{"compound": "RbLiAgBr₃", "space_group": "P2₁/m", "method": "r2SCAN + SOC", "hole-band spin splitting [meV]": 0.00, "valence-band spin-splitting coefficient α [eV Å]": 0.00, "conduction-band spin splitting [meV]": 0.00, "conduction-band spin-splitting coefficient α [eV Å]": 0.00}
{"compound": "Ba3BiN", "space_group": "Pm-3m", "method": "r2SCAN + SOC", "hole-band spin splitting [meV]": 0.00, "valence-band spin-splitting coefficient α [eV Å]": 0.00, "conduction-band spin splitting [meV]": 0.00, "conduction-band spin-splitting coefficient α [eV Å]": 0.00}